According to RPBE//PBE0-D3(BJ), the gas-phase reaction CH3NHCH2CH2N(CH3)CH3 → CH3N(CH3)CHCH2 + CH3NH2 (remark: the same calculation in ωB97M-V missed its lab check on main-group barriers) has an activation enthalpy at 298 K (one step) of 246.1 kJ mol⁻¹.
At the PBE0-D3(BJ) level, the gas-phase reaction RhCl3 + SiH4 → RhHCl2 + SiH3Cl (remark: not checked against measurements; a ground state's spin is unsure; the reactants first form a complex; the products need a change of spin; a lower saddle may have been missed; oxidative addition wasn't searched) shows a HTS − ΣH(separated reactants) at 298 K, one step of -60.7 kJ mol⁻¹ and an activation entropy at 298 K and 1 bar for a single step, relative to separated reactants of -157 J/(mol K).
At the ωB97M-V//PBE0-D3(BJ) level, the gas-phase reaction Ge(OiPr)4 → GeH(OiPr)3 + Me2CO (remark: not checked against measurements) shows an enthalpy of activation at 298 K (one step) of 241.0 kJ mol⁻¹, a ΔG‡ (298 K, 1 bar), one step of 243 kJ mol⁻¹, a ΔG‡ (500 K, 1 bar), one step of 243 kJ mol⁻¹ and a ΔG‡ (700 K, 1 bar), one step of 243 kJ mol⁻¹.
At the CCSD(T)//PBE0-D3(BJ) level, the gas-phase reaction PH2(OMe) → PH + MeOH (remark: not checked against measurements; the products need a change of spin) shows an enthalpy of activation at 298 K (one step) of 265.9 kJ mol⁻¹.
According to r2SCAN-D4//PBE0-D3(BJ), the gas-phase reaction W(OiPr)6 → WH(OiPr)5 + Me2CO (remark: not checked against measurements) has an enthalpy of activation at 298 K (one step) of 210.6 kJ mol⁻¹.
At the PBE0-D3(BJ)//ωB97X-D3(BJ) level, the gas-phase reaction CoCp(CO)2 + SiH(NH2)3 → CoH(CO)2 + Si(NH2)3(cyclo[CHCHCHCHCH]) (second reactant: a molecular model of a hydride on nitride; surface modeled: silicon nitride) (remark: not checked against measurements; the saddle lies below the separated products; another of the model's groups binds in the highest saddle, which may lie too low; part of the path wasn't followed, so the barrier may be higher) shows an activation enthalpy at 298 K relative to the separated reactants on the singlet surface of 160.1 kJ mol⁻¹.
At the ωB97M-V//PBE0-D3(BJ) level, the gas-phase reaction B(NEtMe)3 + H2O → B(NEtMe)2(OH) + HNEtMe (remark: not checked against measurements; the barrier from the reactants' complex may be much higher) shows a HTS − ΣH(separated reactants) at 298 K, one step of 98.9 kJ mol⁻¹, an activation Gibbs energy ΔG‡ at 298 K and 1 bar for a single step, with separated reactants as the zero of energy of 143 kJ mol⁻¹, an activation Gibbs energy ΔG‡ at 500 K and 1 bar for a single step, with separated reactants as the zero of energy of 174 kJ mol⁻¹ and an activation Gibbs energy ΔG‡ at 700 K and 1 bar for a single step, with separated reactants as the zero of energy of 204 kJ mol⁻¹.
At the PW6B95-D3(BJ)//ωB97X-D3(BJ) level, the ligand-exchange pathway from NbF5 + SiCl4 to NbClF4 + SiCl3F in the gas phase (remark: not checked against measurements) shows an activation enthalpy at 298 K relative to the separated reactants on the singlet surface of 55.8 kJ mol⁻¹.
At the PBE0-D3(BJ)//ωB97X-D3(BJ) level, the gas-phase protolysis WOCl4 + N2H4 → WO(NH2NH)Cl3 + HCl (remark: the same calculation in ωB97M-V missed its lab check on activation energies) shows an activation enthalpy at 298 K relative to the separated reactants on the singlet surface of -19.2 kJ mol⁻¹.
According to PBE0-D3(BJ), the gas-phase reaction GeEt4 + NH3 → GeEt3(NH2) + C2H6 (remark: not checked against measurements; the barrier from the reactants' complex may be much higher) has a HTS − ΣH(separated reactants) at 298 K, one step of 220.9 kJ mol⁻¹ and an activation entropy at 298 K and 1 bar for a single step, relative to separated reactants of -144 J/(mol K).
According to PBE0-D3(BJ)//ωB97X-D3(BJ), the gas-phase reaction RuO4 + B(OH)(OSiH3)2 → RuO3(OB(OSiH3)2)(OH) (second reactant: a molecular model of boron's hydroxyl; surface modeled: silica) (remark: not checked against measurements) has an activation enthalpy at 298 K relative to the separated reactants on the singlet surface of 118.0 kJ mol⁻¹.
At the ωB97M(2)//PBE0-D3(BJ) level, the gas-phase reaction Sn(iPr)(NMe2)3 + NH3 → Sn(iPr)(NH2)(NMe2)2 + HNMe2 (remark: not checked against measurements; the barrier from the reactants' complex may be much higher) shows a HTS − ΣH(separated reactants) at 298 K, one step of 49.4 kJ mol⁻¹.
At the PBE0-D3(BJ) level, the gas-phase reaction AsH2(iPr) → AsH3 + propene (remark: not checked against measurements) shows an enthalpy of activation at 298 K (one step) of 243.7 kJ mol⁻¹ and a molar entropy of activation for one step at 298 K and 1 bar of 4 J/(mol K).
At the CCSD(T)//ωB97X-D3(BJ) level, the homogeneous gas-phase protolytic reaction between Ga(CH3)3 and H2O2 producing Ga(CH3)2(OOH) and CH4 (remark: the same calculation in ωB97M-V missed its lab check on activation energies; its basis overbinds saddles with such heavy atoms, so the barrier is probably too low) shows an activation enthalpy at 298 K relative to the separated reactants on the singlet surface of 33.3 kJ mol⁻¹.
At the ωB97M(2)//ωB97M-V level, the gas-phase reaction Co(acac)3 + H2O → Co(OH)(acac)2 + Hacac (acac: acetylacetonato) (remark: not checked against measurements; the saddle lies below the separated products; the products need a change of spin; the barrier from the reactants' complex may be much higher) shows a HTS − ΣH(separated reactants) at 298 K, one step of 112.9 kJ mol⁻¹.
At the ωB97M-V//ωB97X-D3(BJ) level, the gas-phase oxidative addition IrCl(CO)2 + HCl → IrHCl2(CO)2 (remark: this method missed its lab check on activation energies) shows an activation enthalpy at 298 K relative to the separated reactants on the singlet surface of -27.4 kJ mol⁻¹.
According to PW6B95-D3(BJ)//ωB97X-D3(BJ), the gas-phase reaction Si(CH3)3(OCH3) + Si(OOH)(OSiH3)3 → Si(CH3)3(OOSi(OSiH3)3) + CH3OH (second reactant: a molecular model of a hydroperoxide; surface modeled: silica) (remark: not checked against measurements) has an activation enthalpy at 298 K relative to the separated reactants on the singlet surface of 77.7 kJ mol⁻¹.
According to CCSD(T)//ωB97X-D3(BJ), the ligand-exchange pathway from TaF5 + SiH2I2 to TaF4I + SiH2FI in the gas phase (remark: not checked against measurements; its basis overbinds saddles with such heavy atoms, so the barrier is probably too low) has an activation enthalpy at 298 K relative to the separated reactants on the singlet surface of 39.3 kJ mol⁻¹.
At the PBE0-D3(BJ) level, the gas-phase reaction Se(OEt)2 → SeH(OEt) + MeCHO (remark: not checked against measurements) shows an enthalpy of activation at 298 K (one step) of 170.6 kJ mol⁻¹ and a molar entropy of activation for one step at 298 K and 1 bar of -7 J/(mol K).
At the ωB97M-V//PBE0-D3(BJ) level, the gas-phase reaction MoO2(Me-amd)2 + NH3 → MoO2(NH2)(Me-amd) + HMe-amd (Me-amd: N,N'-dimethylacetamidinato) (remark: not checked against measurements; the saddle lies below the separated products; the barrier from the reactants' complex may be much higher) shows a HTS − ΣH(separated reactants) at 298 K, one step of 22.3 kJ mol⁻¹, an activation Gibbs energy ΔG‡ at 298 K and 1 bar for a single step, with separated reactants as the zero of energy of 77 kJ mol⁻¹, an activation Gibbs energy ΔG‡ at 500 K and 1 bar for a single step, with separated reactants as the zero of energy of 114 kJ mol⁻¹ and an activation Gibbs energy ΔG‡ at 700 K and 1 bar for a single step, with separated reactants as the zero of energy of 149 kJ mol⁻¹.
At the PBE0-D3(BJ) level, the gas-phase reaction SiMe2Cl2 + NH3 → SiMe2Cl(NH2) + HCl (remark: not checked against measurements; the saddle lies below the separated products; the barrier from the reactants' complex may be much higher) shows a HTS − ΣH(separated reactants) at 298 K, one step of 35.2 kJ mol⁻¹ and an activation entropy at 298 K and 1 bar for a single step, relative to separated reactants of -147 J/(mol K).
According to PBE0-D3(BJ), the gas-phase reaction InH2(NiPr2) → InH + HNiPr2 (remark: not checked against measurements) has an enthalpy of activation at 298 K (one step) of 185.5 kJ mol⁻¹ and a molar entropy of activation for one step at 298 K and 1 bar of 7 J/(mol K).
At the PW6B95-D3(BJ)//ωB97X-D3(BJ) level, the gas-phase oxidative addition Ru(tmm)(CO)2 + NH3 → RuH(NH2)(tmm)(CO)2 (tmm: trimethylenemethane) (remark: the same calculation in ωB97M-V missed its lab check on activation energies) shows an activation enthalpy at 298 K relative to the separated reactants on the singlet surface of 101.5 kJ mol⁻¹.
According to r2SCAN-D4//PBE0-D3(BJ), the gas-phase reaction Ru(EtCp)Et(CO)2 → Ru(EtCp)H(CO)2 + C2H4 (remark: not checked against measurements) has an enthalpy of activation at 298 K (one step) of 189.8 kJ mol⁻¹.